Simulation summary

Cu4NbTi in No. 38, (110) surface, 7.7 Å thick
functional: WC
near-Fermi-level density of states (DOS, window half-width ≈ 0.2 eV): 0.752 states/eV per atom